First-principles data

[r2SCAN+rVV10] Ruddlesden-Popper Sr3Mo2O7 [I4/mmm], no spin: theoretical density = 5.89 g cm⁻³, energy of cohesion = 5.89 eV/atom, N(EF) = 0.411 per eV per atom
[DFT (r2SCAN)] Ba3Sb2P4 [P4/mmm]: theoretical density = 4.26 g cm⁻³, E_compound − E_competing phases = 326 meV atom⁻¹, energy of cohesion = 3.40 eV/atom, N(EF) = 0.37 per eV per atom
[DFT (r2SCAN)] monoclinic Nb3C3Sb [#11]: theoretical density = 7.29 g cm⁻³, E_compound − E_competing phases = 45 meV atom⁻¹, energy of cohesion = 6.89 eV/atom, N(EF) = 0.31 per eV per atom
[r2SCAN+rVV10] Ag3GaI4 [P2]: theoretical density = 5.80 g cm⁻³, E_compound − E_competing phases = 50 meV atom⁻¹, energy of cohesion = 2.60 eV/atom, N(EF) = 0.11 per eV per atom
[DFT (r2SCAN)] Ag2NbO3 [P4/mmm]: theoretical density = 6.27 g cm⁻³, E_compound − E_competing phases = 161 meV atom⁻¹, energy of cohesion = 5.03 eV/atom, N(EF) = 0.08 per eV per atom
[DFT (r2SCAN)] orthorhombic MgBeO2 [#29]: theoretical density = 3.28 g cm⁻³, E_compound − E_competing phases = 47 meV atom⁻¹, energy of cohesion = 5.73 eV/atom
[DFT (r2SCAN)] InGa3O6 [Cm]: theoretical density = 5.97 g cm⁻³, E_compound − E_competing phases = 96 meV atom⁻¹, energy of cohesion = 4.73 eV/atom
[DFT (r2SCAN)] tetragonal InTaO [#99]: theoretical density = 9.94 g cm⁻³, energy of cohesion = 5.81 eV/atom, N(EF) = 0.33 per eV per atom
[r2SCAN+rVV10] orthorhombic Li2Tl2SiTe4 [#72]: theoretical density = 5.80 g cm⁻³, E_compound − E_competing phases = 17 meV atom⁻¹, energy of cohesion = 3.07 eV/atom
[r2SCAN+rVV10] monoclinic BiGaZrO5 [#5], NSP calculation: theoretical density = 7.29 g cm⁻³, energy of cohesion = 5.74 eV/atom
[DFT (r2SCAN)] CaLa3Mg5 [P-3m1]: theoretical density = 3.51 g cm⁻³, E_compound − E_competing phases = 14 meV atom⁻¹, energy of cohesion = 2.61 eV/atom, N(EF) = 0.82 per eV per atom
[DFT (r2SCAN)] tetragonal Co3Pt4Sb [#139]: theoretical density = 15.33 g cm⁻³, E_compound − E_competing phases = 111 meV atom⁻¹, energy of cohesion = 5.03 eV/atom, N(EF) = 0.53 per eV per atom